Relaxed structures from a DFT study of Hf on Co's site in Co (Fm-3m)

They can include metastable forms and reference structures, such as a clean host or a free molecule. Learned potentials proposed many of the starting structures, and made any amorphous part.

A periodic cell (Co107Hf, net moment 178.7 μB), relaxed in RPBE:
108
Lattice="0 -10.6665 0 -10.6665 0 0 0 0 -10.6665" pbc="T T T"
Co -5.333 -8.889 -10.659
Co 0 -3.555 -10.659
Co -5.333 -10.659 -8.889
Co -7.151 -8.889 -8.889
Co -3.515 -8.889 -8.889
Hf 0 -8.889 -8.889
Co -5.333 -7.118 -8.889
Co -8.805 -7.027 -8.889
Co -1.862 -7.027 -8.889
Co 0 -5.373 -8.889
Co -7.091 -5.313 -8.889
Co -3.575 -5.313 -8.889
Co -8.896 -3.555 -8.889
Co -5.333 -3.555 -8.889
Co -1.771 -3.555 -8.889
Co -7.091 -1.798 -8.889
Co -3.575 -1.798 -8.889
Co 0 -1.738 -8.889
Co -8.805 -0.084 -8.889
Co -1.862 -0.084 -8.889
Co -5.333 -8.889 -7.118
Co -7.1 -7.1 -7.1
Co -3.566 -7.1 -7.1
Co -8.877 -5.322 -7.1
Co -5.333 -5.326 -7.106
Co -1.789 -5.322 -7.1
Co -7.103 -3.555 -7.106
Co -3.563 -3.555 -7.106
Co 0 -3.555 -7.118
Co -8.877 -1.789 -7.1
Co -5.333 -1.785 -7.106
Co -1.789 -1.789 -7.1
Co -7.1 -0.011 -7.1
Co -3.566 -0.011 -7.1
Co -8.805 -8.889 -7.027
Co -1.862 -8.889 -7.027
Co 0 -7.027 -7.027
Co 0 -0.084 -7.027
Co 0 -8.889 -5.373
Co -7.091 -8.889 -5.313
Co -3.575 -8.889 -5.313
Co -8.877 -7.1 -5.322
Co -5.333 -7.106 -5.326
Co -1.789 -7.1 -5.322
Co -7.105 -5.327 -5.327
Co -3.562 -5.327 -5.327
Co 0 -5.313 -5.313
Co -8.884 -3.555 -5.326
Co -5.333 -3.555 -5.331
Co -1.783 -3.555 -5.326
Co -7.105 -1.784 -5.327
Co -3.562 -1.784 -5.327
Co 0 -1.798 -5.313
Co -8.877 -0.011 -5.322
Co -5.333 -0.005 -5.326
Co -1.789 -0.011 -5.322
Co 0 -10.659 -3.555
Co -8.896 -8.889 -3.555
Co -5.333 -8.889 -3.555
Co -1.771 -8.889 -3.555
Co -7.103 -7.106 -3.555
Co -3.563 -7.106 -3.555
Co 0 -7.118 -3.555
Co -8.884 -5.326 -3.555
Co -5.333 -5.331 -3.555
Co -1.783 -5.326 -3.555
Co -7.109 -3.555 -3.555
Co -3.558 -3.555 -3.555
Co 0 -3.555 -3.555
Co -8.884 -1.785 -3.555
Co -5.333 -1.78 -3.555
Co -1.783 -1.785 -3.555
Co -7.103 -0.005 -3.555
Co -3.563 -0.005 -3.555
Co -7.091 -8.889 -1.798
Co -3.575 -8.889 -1.798
Co -8.877 -7.1 -1.789
Co -5.333 -7.106 -1.785
Co -1.789 -7.1 -1.789
Co -7.105 -5.327 -1.784
Co -3.562 -5.327 -1.784
Co 0 -5.313 -1.798
Co -8.884 -3.555 -1.785
Co -5.333 -3.555 -1.78
Co -1.783 -3.555 -1.785
Co -7.105 -1.784 -1.784
Co -3.562 -1.784 -1.784
Co 0 -1.798 -1.798
Co -8.877 -0.011 -1.789
Co -5.333 -0.005 -1.785
Co -1.789 -0.011 -1.789
Co 0 -8.889 -1.738
Co -8.805 -8.889 -0.084
Co -1.862 -8.889 -0.084
Co 0 -7.027 -0.084
Co 0 -0.084 -0.084
Co -7.1 -7.1 -0.011
Co -3.566 -7.1 -0.011
Co -8.877 -5.322 -0.011
Co -5.333 -5.326 -0.005
Co -1.789 -5.322 -0.011
Co -7.103 -3.555 -0.005
Co -3.563 -3.555 -0.005
Co -8.877 -1.789 -0.011
Co -5.333 -1.785 -0.005
Co -1.789 -1.789 -0.011
Co -7.1 -0.011 -0.011
Co -3.566 -0.011 -0.011

A periodic cell (Co107Hf, net moment 169.1 μB), relaxed in PBEsol:
108
Lattice="0 -10.3999 0 -10.3999 0 0 0 0 -10.3999" pbc="T T T"
Co -5.2 -8.667 -10.395
Co 0 -3.467 -10.395
Co -5.2 -10.395 -8.667
Co -6.967 -8.667 -8.667
Co -3.432 -8.667 -8.667
Hf 0 -8.667 -8.667
Co -8.587 -6.854 -8.667
Co -5.2 -6.939 -8.667
Co -1.813 -6.854 -8.667
Co -6.915 -5.182 -8.667
Co -3.485 -5.182 -8.667
Co 0 -5.234 -8.667
Co -8.672 -3.467 -8.667
Co -5.2 -3.467 -8.667
Co -1.728 -3.467 -8.667
Co -6.915 -1.751 -8.667
Co -3.485 -1.751 -8.667
Co 0 -1.699 -8.667
Co -8.587 -0.079 -8.667
Co -1.813 -0.079 -8.667
Co -8.587 -8.667 -6.854
Co -5.2 -8.667 -6.939
Co -1.813 -8.667 -6.854
Co -6.922 -6.923 -6.923
Co -3.478 -6.923 -6.923
Co 0 -6.854 -6.854
Co -8.656 -5.189 -6.923
Co -5.2 -5.193 -6.929
Co -1.744 -5.189 -6.923
Co -6.927 -3.467 -6.929
Co -3.473 -3.467 -6.929
Co 0 -3.467 -6.939
Co -8.656 -1.744 -6.923
Co -5.2 -1.74 -6.929
Co -1.744 -1.744 -6.923
Co 0 -0.079 -6.854
Co -6.922 -0.01 -6.923
Co -3.478 -0.01 -6.923
Co -6.915 -8.667 -5.182
Co -3.485 -8.667 -5.182
Co 0 -8.667 -5.234
Co -8.656 -6.923 -5.189
Co -5.2 -6.929 -5.193
Co -1.744 -6.923 -5.189
Co -6.928 -5.195 -5.195
Co -3.472 -5.195 -5.195
Co 0 -5.182 -5.182
Co -8.662 -3.467 -5.193
Co -5.2 -3.467 -5.198
Co -1.738 -3.467 -5.193
Co 0 -1.751 -5.182
Co -6.928 -1.739 -5.195
Co -3.472 -1.739 -5.195
Co -8.656 -0.01 -5.189
Co -5.2 -0.004 -5.193
Co -1.744 -0.01 -5.189
Co 0 -10.395 -3.467
Co -8.672 -8.667 -3.467
Co -5.2 -8.667 -3.467
Co -1.728 -8.667 -3.467
Co -6.927 -6.929 -3.467
Co -3.473 -6.929 -3.467
Co 0 -6.939 -3.467
Co -8.662 -5.193 -3.467
Co -5.2 -5.198 -3.467
Co -1.738 -5.193 -3.467
Co -6.931 -3.467 -3.467
Co -3.469 -3.467 -3.467
Co 0 -3.467 -3.467
Co -8.662 -1.74 -3.467
Co -5.2 -1.735 -3.467
Co -1.738 -1.74 -3.467
Co -6.927 -0.004 -3.467
Co -3.473 -0.004 -3.467
Co -6.915 -8.667 -1.751
Co -3.485 -8.667 -1.751
Co 0 -5.182 -1.751
Co 0 -1.751 -1.751
Co 0 -8.667 -1.699
Co -8.656 -6.923 -1.744
Co -5.2 -6.929 -1.74
Co -1.744 -6.923 -1.744
Co -6.928 -5.195 -1.739
Co -3.472 -5.195 -1.739
Co -8.662 -3.467 -1.74
Co -5.2 -3.467 -1.735
Co -1.738 -3.467 -1.74
Co -6.928 -1.739 -1.739
Co -3.472 -1.739 -1.739
Co -8.656 -0.01 -1.744
Co -5.2 -0.004 -1.74
Co -1.744 -0.01 -1.744
Co -8.587 -8.667 -0.079
Co -1.813 -8.667 -0.079
Co 0 -6.854 -0.079
Co 0 -0.079 -0.079
Co -6.922 -6.923 -0.01
Co -3.478 -6.923 -0.01
Co -8.656 -5.189 -0.01
Co -5.2 -5.193 -0.004
Co -1.744 -5.189 -0.01
Co -6.927 -3.467 -0.004
Co -3.473 -3.467 -0.004
Co -8.656 -1.744 -0.01
Co -5.2 -1.74 -0.004
Co -1.744 -1.744 -0.01
Co -6.922 -0.01 -0.01
Co -3.478 -0.01 -0.01
